At the HSE06 on r2SCAN+rVV10 geometries level, the flat-layered hexagonal phase of AlN, with out-of-plane buckling not allowed (on a wurtzite-phase (0001) template at 0% epitaxial strain) (remark: this method missed its lab check) shows a computed band gap Eg of 5.02 eV.